Simulation summary

Within LC-ωPBE-D3(BJ)/SMD//B3LYP-D4, the aqueous reaction Si(OH)3-NHSi(OH)3 + HF + H3PO4 (Si–N cleavage, silicon nitride cluster model) (3 additional explicit water molecules, 1 M preassociated etchant, associative pathway) (remark: this method missed its lab check; in ωB97M-V/SMD it lies below a neighboring minimum, so is no barrier from that side) is found to have a Gibbs free energy of the first transition state (Si-F bond formation and 2 H transfers) relative to the separated reactants at 25 °C of 28.5 kJ mol⁻¹.